When NaTc3Sb2 in C2/m is calculated with r²SCAN, the surface energy for the energetically favored orientation and termination is 0.28 J/m².
When delta′-NbN is calculated with r²SCAN, the surface energy for the energetically favored orientation and termination is 2.15 J/m² and the work function Φ for the most stable facet and termination is 3.06 eV.
We ran r²SCAN+rVV10 on Hf3Bi2Sb in Cmcm and found that its surface energy for the energetically favored orientation and termination is 0.77 J/m² and its work function Φ for the most stable facet and termination is 4.42 eV.
When MgNi in Pm3̄m is calculated with r²SCAN, the surface energy for the energetically favored orientation and termination is 1.04 J/m² and the work function Φ for the most stable facet and termination is 3.34 eV.
We ran r²SCAN on ZnHf₆N₃ in P2₁/m and found that its surface energy for the energetically favored orientation and termination is 1.67 J/m² and its work function Φ for the most stable facet and termination is 4.16 eV.
When CaSc₂Rh₃ in P4/mmm is calculated with r²SCAN, the surface energy for the energetically favored orientation and termination is 0.68 J/m² and the work function Φ for the most stable facet and termination is 2.95 eV.
When Zr₅Sb₃ in P6₃/mcm is calculated with r²SCAN+rVV10, the surface energy for the energetically favored orientation and termination is 1.03 J/m² and the work function Φ for the most stable facet and termination is 3.96 eV.
We ran r²SCAN on Sc₅Ru₆Sn in Cmmm and found that its surface energy for the energetically favored orientation and termination is 1.41 J/m².